DFT results

SrCdOTe (#36) | DFT-PBEsol | bulk modulus B0: 45 GPa
MgTiRhTl (#216) | DFT (LDA) | bulk modulus B0: 140 GPa
C2FNO (P-1) | rVV10 | bulk modulus B0: 8 GPa
Y2IrAgC (#123) | DFT-HSE06 | bulk modulus B0: 123 GPa
PbTi2SnO6 (#38) | SevenNet-0 (machine-learned potential) | bulk modulus B0: 58 GPa
lithium aluminum disulfide (LiAlS2) (#115) | GAM | bulk modulus B0: 49 GPa
BaAl2Zn2 (I4/mmm) | DFT-PBEsol | bulk modulus B0: 56 GPa
LiScAgAl (#216) | HSE12s | bulk modulus B0: 77 GPa
Ag2MnPbSe4 (I-42m) | PET-OMat-S (machine-learned potential) | bulk modulus B0: 44 GPa
GaB2P3 (Imm2) | DFT (LDA) | bulk modulus B0: 137 GPa
Ca2TiGeO6 (Fm-3m) | DFT-PBEsol | bulk modulus B0: 193 GPa
Sr2SF2 (I4/mmm) | DFT-PBEsol | bulk modulus B0: 58 GPa